Task: estimate the optB88-vdW//rev-vdW-DF2 result for the reaction MoH2(EtCp)2* → MoH2(cyclo[C(CH2CH2)CHCHCHCH])(EtCp)* + H* on Mo(110) precovered with 9.1 CO per nm² (1.75 nm² cell) (remark: the same calculation in rev-vdW-DF2 missed its lab check on clean surfaces' barriers; the barrier may be far too high, as the path may not begin at the reactant's lowest pose).
Answer: energy of the activated complex relative to the reactant in the gas phase -0.34 eV and E_TS(covered) − E_TS(clean), both relative to the gas phase 3.46 eV

Q: What does r2SCAN+rVV10//rev-vdW-DF2 give for the reaction Ir(CH2CHCHCH2)(Cp)* → Ir(cyclo[CCHCHCHCH])(CH2CHCHCH2)* + H* on Ir(111) precovered with 5.6 CO per nm² (1.61 nm² cell) (remark: the same calculation in rev-vdW-DF2 missed its lab check on clean surfaces' barriers; the barrier may be too low, as DFT didn't follow the whole path; any barrier to entering the layer is left out)?
A: The energy of the activated complex relative to the reactant in the gas phase is -1.04 eV.